cubic LaMgIr4 [F-43m] by DFT-r2SCAN → ratio of absorption cross-section to particle volume for a small sphere suspended in water at wavelengths of 400 to 700 nm 14 μm²/μm³, ratio of absorption cross-section to particle volume for a small sphere suspended in water at wavelengths of 700 to 1350 nm 3.0 μm²/μm³
orthorhombic Sr6Ag2In [Immm] by DFT-r2SCAN → DOS at EF 0.69 per eV per atom
orthorhombic Mg2Ag3Zn [Cmmm] by DFT-r2SCAN → ωp 7.27 eV, Fermi velocity vF (rms) 12.3 ×10⁵ m/s, ρλ 11.9 ×10⁻¹⁶ Ω m², ħω_p,min 6.60 eV, largest principal plasma frequency 7.89 eV, ρ0λ along the best axis 10.3 ×10⁻¹⁶ Ω m²
orthorhombic BaAuSn2 [Cmcm] by DFT-r2SCAN → ρλ product along the least favorable axis 62.3 ×10⁻¹⁶ Ω m²
orthorhombic MgCoSn [Pnma] by DFT-r2SCAN → DOS at EF 0.28 per eV per atom
trigonal AgPdAsO6 [P-31c] by DFT-r2SCAN → electron eff. mass (ab plane) 1.9 m_e, c-axis electron effective mass 1.8 m_e
monoclinic Li2MnCrO4 [C2/c] by r2SCAN+U shifted to the HSE06 gap → absorption threshold for vertical transitions at α = 1 μm⁻¹ 3.24 eV, calculated absorption threshold measured from the band-gap energy 0.04 eV, absorption threshold for vertical transitions at α = 10 μm⁻¹ 3.99 eV, α_direct at λ = 589 nm 0.00 per μm, η_max of an ideal 0.5 μm thick solar cell (direct transitions only) 2.5 %
WPt14Cu [P4/mmm] by DFT-r2SCAN → bare Drude plasma energy 4.58 eV, lowest principal unscreened plasma frequency 3.77 eV, −ε1/ε2 at 633 nm 0.82, percentage of solar radiation absorbed by an opaque slab 24 %, daylight transmission at 10 nm thickness 14 %, width of the energy range where the principal components of Re ε differ in sign 0.00 eV
triclinic MgSnP2O7 [P-1] by DFT-r2SCAN → Sn 5s electron count per atom (filled states) 1.7, VBM-referenced center of mass of the occupied Sn 5s partial DOS -3.62 eV, Sn 5p electron count per atom (filled states) 1.0, VBM-referenced center of mass of the occupied Sn 5p partial DOS -4.48 eV, P 3p electron count per atom (filled states) 1.1, VBM-referenced center of mass of the occupied P 3p partial DOS -6.84 eV
orthorhombic SrIrGaAl3 [Pmma] by DFT-r2SCAN → mean interband ε″ (800–2500 nm) 11
orthorhombic SrYAuSi3 [Fmmm] by DFT-r2SCAN → real permittivity ε′ at 633 nm 10, imaginary part of the dielectric function at 633 nm 15
monoclinic FeCo6Si3 [P2_1/m] by DFT-r2SCAN → stiffness matrix element C44 92.0 GPa, stiffness matrix element C55 90.0 GPa, stiffness matrix element C66 117 GPa, stiffness matrix element C15 -32.2 GPa, stiffness matrix element C25 39.0 GPa, stiffness matrix element C35 3.2 GPa
tetragonal SrMnRuAs2 [I-4m2] by DFT-r2SCAN → electric field gradient (EFG) Vzz at strontium nuclei -2.26 ×10²¹ V/m², strontium electric field gradient (EFG) asymmetry parameter 0.51, absolute value of eQV_zz/h at the strontium nucleus 16.7 MHz, position of the highest-frequency peak in the strontium NQR spectrum 2.72 MHz, electric field gradient (EFG) Vzz at manganese nuclei 3.22 ×10²¹ V/m², manganese electric field gradient (EFG) asymmetry parameter 0.64
monoclinic Sc3In2Se6 [C2/m] by r2SCAN+rVV10 → ωp 2.20 eV, Fermi velocity vF (rms) 3.97 ×10⁵ m/s, ρλ 43.0 ×10⁻¹⁶ Ω m², ħω_p,min 1.70 eV, largest principal plasma frequency 2.68 eV, ρ0λ along the best axis 31.4 ×10⁻¹⁶ Ω m²
ZrTi3Ni2 [C2/m] by DFT-r2SCAN → magnetic moment 0.07 Bohr magnetons per atom
orthorhombic LaPtAg [Pnma] by DFT-r2SCAN → ρλ product along the least favorable axis 30.3 ×10⁻¹⁶ Ω m²